Computed values

crystal, space group, case, theory, remark, vertical emission energy for radiative capture of a hole by the defect in charge state +2 [eV], vertical optical transition energy for hole ionization at q = +3 [eV]
monoclinic hafnium oxide, P2₁/c, "Ta interstitial (Taᵢ), overall spin moment 0 μB when the defect charge is +3, 1 μB when it is +2", HSE, the spin is unsure; a lower electronic state was found; the host also self-traps holes; such energies were too low in their lab check, 2.46, 4.33